DFT results

With RPBE//rev-vdW-DF2, we obtain for the reaction Ru(cymene)(chd)* → Ru(cyclo[C(C(CH3)2)CHCHC(CH3)CHCH])(chd)* + H* on Ru(0001) precovered with 0.6 cymene per nm² (1.59 nm² cell, chd: 1,3-cyclohexadiene, cymene: p-cymene) (remark: the reactant is unbound in this method, so this means little) a forward activation barrier from the adsorbed reactant of 0.44 eV.

Calculations on the dissociation of adsorbed CH2CC into adsorbed CHCC and H on Mo(110) with rev-vdW-DF2 (remark: this method missed its lab check) yield a forward activation barrier from the adsorbed reactant of 0.58 eV.

Calculations on the reaction Al(Me-amd)* → Al* + Me-amd* on Rh(111) (Me-amd: N,N'-dimethylacetamidinate) with rev-vdW-DF2 (remark: this method missed its lab check) yield a forward activation barrier from the adsorbed reactant of 0.74 eV.

Calculations on the breakup of adsorbed SiOC(CF3)(CHC(CF3)(O)) into surface-bound hfac and one Si adatom on the iridium (111) surface (hfac: hexafluoroacetylacetonate) with r2SCAN+rVV10//rev-vdW-DF2 (remark: the same calculation in rev-vdW-DF2 missed its lab check) yield a forward activation barrier from the adsorbed reactant of 0.93 eV.

With r2SCAN+rVV10//rev-vdW-DF2, we obtain for the reaction SiH3Cl* → SiH2Cl* + H* on Si-terminated tetragonal MoSi2(112) (remark: the same calculation in rev-vdW-DF2 missed its lab check) a forward activation barrier from the adsorbed reactant of 0.36 eV and a transition-state energy referenced to the vapor-phase reactant of 0.01 eV.

With RPBE//rev-vdW-DF2, we obtain for the dissociation of adsorbed CH3CHC into adsorbed CH2CHC and H on Mo/N-terminated β-Mo2N(001) a forward activation barrier from the adsorbed reactant of 0.98 eV.